With r2SCAN + SOC, we obtain for Li₃SbSe₃ (No. 161) a valence spin splitting of 95 meV and a conduction spin splitting of 6 meV.